Computed values

When orthorhombic Gd2OsO7 (space group Cmcm) is calculated with DFT (r2SCAN), the valence-band DOS effective mass is 2.66 mₑ, the separation ΔE between the top valence band and the next lower band at the hole band edge is 0.32 eV, the closest approach in energy of the top valence band to the next lower band around the VBM is 0.20 eV and the energy separation between the VBM and the opposite-spin valence band edge is 0.00 eV.